Relaxed structures from a DFT study of ZrCl4 adsorbed on AlN(10-10), with one F on each top Al and one H on each top N

They can include metastable forms and reference structures, such as a clean host or a free molecule. Learned potentials proposed many of the starting structures, and made any amorphous part.

A slab (Al48Cl4F12H12N48Zr), relaxed in r2SCAN+rVV10 with the first 60 atoms held:
125
Lattice="10.556 0 0 -4.6852 8.7729 0 0 0 33" pbc="T T F"
F 1.662 0.183 5
F 4.399 1.645 5
F 7.137 3.107 5
F -0.681 4.57 5
F 2.057 6.031 5
F 4.794 7.494 5
H 8.136 1.237 5.637
H 0.318 2.699 5.636
H 3.056 4.161 5.636
H 5.794 5.623 5.637
H -2.025 7.085 5.637
H 0.713 8.548 5.637
Al 1.38 0.71 6.552
N 8.307 0.917 6.597
Al 4.118 2.172 6.552
N 0.489 2.379 6.597
Al 6.856 3.635 6.552
N 3.227 3.841 6.597
Al -0.963 5.097 6.552
N 5.964 5.304 6.597
Al 1.775 6.559 6.552
N -1.854 6.766 6.597
Al 4.513 8.021 6.552
N 0.884 8.228 6.597
Al 6.636 0.751 7.45
Al -1.182 2.213 7.45
Al 1.556 3.675 7.45
Al 4.294 5.137 7.45
Al -3.524 6.599 7.45
Al -0.787 8.061 7.45
N 3.015 0.944 7.467
N 5.753 2.406 7.467
N -2.066 3.868 7.467
N 0.672 5.33 7.467
N 3.41 6.792 7.467
N -4.408 8.254 7.467
N 6.924 0.213 9.236
N -0.894 1.675 9.236
N 1.843 3.137 9.236
N 4.581 4.599 9.236
N -3.237 6.062 9.236
N -0.499 7.524 9.236
Al 0 0 9.25
Al 2.738 1.462 9.25
Al 5.476 2.924 9.25
Al -2.342 4.386 9.25
Al 0.395 5.848 9.25
Al 3.133 7.311 9.25
Al 5.278 0.001 10.14
Al 8.015 1.463 10.14
Al 0.197 2.925 10.14
Al 2.935 4.387 10.14
Al 5.673 5.849 10.14
Al -2.146 7.311 10.14
N 1.646 0.213 10.15
N 4.383 1.675 10.15
N 7.121 3.137 10.151
N -0.697 4.6 10.151
N 2.041 6.062 10.15
N 4.779 7.524 10.15
Al 1.37 0.731 11.94
N 8.292 0.943 11.93
Al 4.106 2.194 11.94
N 0.475 2.406 11.93
Al 6.843 3.655 11.941
N 3.21 3.867 11.93
Al -0.973 5.119 11.941
N 5.948 5.33 11.93
Al 1.764 6.58 11.94
N -1.867 6.793 11.93
Al 4.501 8.041 11.94
N 0.872 8.256 11.93
Al 6.647 0.731 12.83
N 3.014 0.947 12.845
Al -1.171 2.193 12.822
N 5.751 2.404 12.844
Al 1.566 3.655 12.83
N -2.065 3.866 12.839
Al 4.3 5.119 12.829
N 0.674 5.33 12.844
Al -3.514 6.579 12.829
N 3.407 6.794 12.844
Al -0.775 8.046 12.829
N -4.408 8.254 12.837
Al -0.003 0.006 14.624
N 6.934 0.216 14.621
Al 2.73 1.478 14.635
N -0.89 1.667 14.61
Al 5.458 2.947 14.63
N 1.835 3.13 14.621
Al -2.355 4.409 14.625
N 4.569 4.595 14.608
Al 0.386 5.876 14.63
N -3.236 6.06 14.612
Al 3.124 7.326 14.634
N -0.489 7.532 14.608
N 1.665 0.185 15.466
Al 8.022 1.462 15.493
N 4.398 1.65 15.486
Al 0.194 2.919 15.493
N 7.13 3.11 15.462
Al 2.942 4.368 15.532
N -0.68 4.577 15.462
Al 5.68 5.824 15.522
N 2.054 6.035 15.486
Al -2.128 7.291 15.522
N 4.791 7.493 15.466
Al 0.605 8.757 15.532
H 4.23 1.968 16.448
H 7.015 3.427 16.437
H -0.879 4.849 16.437
H 1.883 6.353 16.448
H 1.479 0.4 16.456
H 4.716 7.766 16.456
F 8.381 1.043 17.109
F 0.341 2.388 17.11
F 3.147 3.792 17.077
F 5.903 5.259 17.062
F -1.782 6.792 17.062
F 0.97 8.267 17.077
Cl 8.528 3.793 18.4
Cl -4.485 8.397 18.361
Zr 9.64 1.712 18.967
Cl 8.032 0.828 20.385
Cl 0.71 2.557 20.388

A slab (Al48Cl4F12H12N48Zr), relaxed in r2SCAN+rVV10 with the first 60 atoms held:
125
Lattice="10.556 0 0 -4.6852 8.7729 0 0 0 33" pbc="T T F"
F 1.662 0.183 5
F 4.399 1.645 5
F 7.137 3.107 5
F -0.681 4.57 5
F 2.057 6.031 5
F 4.794 7.494 5
H 8.136 1.237 5.637
H 0.318 2.699 5.636
H 3.056 4.161 5.636
H 5.794 5.623 5.637
H -2.025 7.085 5.637
H 0.713 8.548 5.637
Al 1.38 0.71 6.552
N 8.307 0.917 6.597
Al 4.118 2.172 6.552
N 0.489 2.379 6.597
Al 6.856 3.635 6.552
N 3.227 3.841 6.597
Al -0.963 5.097 6.552
N 5.964 5.304 6.597
Al 1.775 6.559 6.552
N -1.854 6.766 6.597
Al 4.513 8.021 6.552
N 0.884 8.228 6.597
Al 6.636 0.751 7.45
Al -1.182 2.213 7.45
Al 1.556 3.675 7.45
Al 4.294 5.137 7.45
Al -3.524 6.599 7.45
Al -0.787 8.061 7.45
N 3.015 0.944 7.467
N 5.753 2.406 7.467
N -2.066 3.868 7.467
N 0.672 5.33 7.467
N 3.41 6.792 7.467
N -4.408 8.254 7.467
N 6.924 0.213 9.236
N -0.894 1.675 9.236
N 1.843 3.137 9.236
N 4.581 4.599 9.236
N -3.237 6.062 9.236
N -0.499 7.524 9.236
Al 0 0 9.25
Al 2.738 1.462 9.25
Al 5.476 2.924 9.25
Al -2.342 4.386 9.25
Al 0.395 5.848 9.25
Al 3.133 7.311 9.25
Al 5.278 0.001 10.14
Al 8.015 1.463 10.14
Al 0.197 2.925 10.14
Al 2.935 4.387 10.14
Al 5.673 5.849 10.14
Al -2.146 7.311 10.14
N 1.646 0.213 10.15
N 4.383 1.675 10.15
N 7.121 3.137 10.151
N -0.697 4.6 10.151
N 2.041 6.062 10.15
N 4.779 7.524 10.15
Al 1.368 0.73 11.94
N 8.294 0.945 11.93
Al 4.108 2.193 11.94
N 0.474 2.405 11.93
Al 6.844 3.656 11.941
N 3.213 3.868 11.93
Al -0.976 5.117 11.941
N 5.948 5.329 11.93
Al 1.765 6.581 11.94
N -1.87 6.792 11.93
Al 4.501 8.042 11.94
N 0.871 8.256 11.93
Al 6.648 0.735 12.829
N 3.015 0.943 12.837
Al -1.171 2.193 12.83
N 5.752 2.409 12.845
Al 1.567 3.655 12.822
N 8.489 3.866 12.844
Al 4.304 5.117 12.83
N 0.673 5.329 12.839
Al 7.038 6.581 12.829
N 3.412 6.792 12.844
Al -0.776 8.041 12.829
N 6.145 8.257 12.844
Al -0.009 0.015 14.634
N 6.933 0.221 14.608
Al 2.734 1.468 14.625
N -0.885 1.678 14.621
Al 5.468 2.939 14.635
N 1.847 3.129 14.611
Al 8.196 4.409 14.63
N 4.572 4.592 14.621
Al 0.383 5.871 14.625
N 7.306 6.057 14.608
Al 3.123 7.338 14.631
N -0.499 7.522 14.612
N 1.658 0.181 15.466
Al 8.028 1.446 15.532
N 4.402 1.647 15.467
Al 0.204 2.924 15.492
N 7.136 3.112 15.487
Al 2.932 4.38 15.494
N -0.688 4.573 15.462
Al 5.679 5.83 15.532
N 2.058 6.039 15.463
Al -2.138 7.285 15.522
N 4.791 7.497 15.486
Al 0.609 8.752 15.523
H 6.967 3.431 16.448
H -0.803 4.889 16.436
H 1.858 6.311 16.437
H 4.621 7.815 16.448
H 1.582 0.455 16.456
H 4.217 1.862 16.457
F 8.393 0.955 17.077
F 0.561 2.506 17.109
F 3.078 3.849 17.111
F 5.884 5.254 17.077
F -1.915 6.718 17.061
F 0.955 8.254 17.063
Cl 2.928 1.081 18.363
Cl 0.707 5.254 18.403
Zr 1.818 3.171 18.968
Cl 0.204 2.288 20.378
Cl 3.44 4.008 20.4

A slab (Al48Cl4F12H12N48Zr), relaxed in r2SCAN+rVV10 with the first 60 atoms held:
125
Lattice="10.556 0 0 -4.6852 8.7729 0 0 0 33" pbc="T T F"
F 1.662 0.183 5
F 4.399 1.645 5
F 7.137 3.107 5
F -0.681 4.57 5
F 2.057 6.031 5
F 4.794 7.494 5
H 8.136 1.237 5.637
H 0.318 2.699 5.636
H 3.056 4.161 5.636
H 5.794 5.623 5.637
H -2.025 7.085 5.637
H 0.713 8.548 5.637
Al 1.38 0.71 6.552
N 8.307 0.917 6.597
Al 4.118 2.172 6.552
N 0.489 2.379 6.597
Al 6.856 3.635 6.552
N 3.227 3.841 6.597
Al -0.963 5.097 6.552
N 5.964 5.304 6.597
Al 1.775 6.559 6.552
N -1.854 6.766 6.597
Al 4.513 8.021 6.552
N 0.884 8.228 6.597
Al 6.636 0.751 7.45
Al -1.182 2.213 7.45
Al 1.556 3.675 7.45
Al 4.294 5.137 7.45
Al -3.524 6.599 7.45
Al -0.787 8.061 7.45
N 3.015 0.944 7.467
N 5.753 2.406 7.467
N -2.066 3.868 7.467
N 0.672 5.33 7.467
N 3.41 6.792 7.467
N -4.408 8.254 7.467
N 6.924 0.213 9.236
N -0.894 1.675 9.236
N 1.843 3.137 9.236
N 4.581 4.599 9.236
N -3.237 6.062 9.236
N -0.499 7.524 9.236
Al 0 0 9.25
Al 2.738 1.462 9.25
Al 5.476 2.924 9.25
Al -2.342 4.386 9.25
Al 0.395 5.848 9.25
Al 3.133 7.311 9.25
Al 5.278 0.001 10.14
Al 8.015 1.463 10.14
Al 0.197 2.925 10.14
Al 2.935 4.387 10.14
Al 5.673 5.849 10.14
Al -2.146 7.311 10.14
N 1.646 0.213 10.15
N 4.383 1.675 10.15
N 7.121 3.137 10.151
N -0.697 4.6 10.151
N 2.041 6.062 10.15
N 4.779 7.524 10.15
Al 1.369 0.73 11.941
N 8.292 0.944 11.928
Al 4.106 2.194 11.941
N 0.472 2.403 11.925
Al 6.845 3.656 11.942
N 3.215 3.87 11.933
Al -0.976 5.119 11.94
N 5.952 5.33 11.933
Al 1.764 6.579 11.94
N -1.87 6.792 11.929
Al 4.503 8.042 11.941
N 0.871 8.255 11.926
Al 6.646 0.733 12.827
N 3.014 0.945 12.843
Al -1.172 2.194 12.827
N 5.75 2.409 12.845
Al 1.561 3.653 12.818
N -2.067 3.87 12.847
Al 4.311 5.117 12.833
N 0.67 5.329 12.84
Al -3.512 6.58 12.834
N 3.413 6.788 12.841
Al -0.776 8.045 12.823
N -4.407 8.253 12.846
Al -0.01 0.024 14.632
N 6.924 0.213 14.603
Al 2.732 1.475 14.635
N -0.89 1.676 14.605
Al 5.471 2.926 14.639
N 1.843 3.131 14.596
Al 8.204 4.399 14.637
N 4.592 4.596 14.64
Al 0.375 5.874 14.626
N 7.318 6.059 14.625
Al 3.115 7.335 14.622
N -0.502 7.527 14.597
N 1.659 0.183 15.486
Al 8.034 1.429 15.522
N 4.398 1.641 15.485
Al 0.207 2.903 15.522
N 7.142 3.094 15.477
Al 2.919 4.385 15.462
N -0.681 4.571 15.483
Al 5.681 5.856 15.529
N 2.046 6.037 15.455
Al -2.122 7.298 15.529
N 4.782 7.506 15.474
Al 0.607 8.745 15.526
H 1.492 0.504 16.447
H -0.84 4.894 16.445
H 1.941 6.339 16.435
H 4.589 7.803 16.439
H 4.291 1.908 16.477
H 6.984 3.358 16.457
F 3.112 3.818 17.05
F 8.345 0.914 17.067
F 0.532 2.376 17.063
F -1.769 6.782 17.067
F 0.903 8.194 17.059
Cl 6.125 5.383 17.584
F 3.287 6.133 18.078
Cl 4.968 2.449 18.814
Zr 3.771 4.545 19.109
Cl 1.712 3.914 19.989
Cl 4.901 5.476 20.921
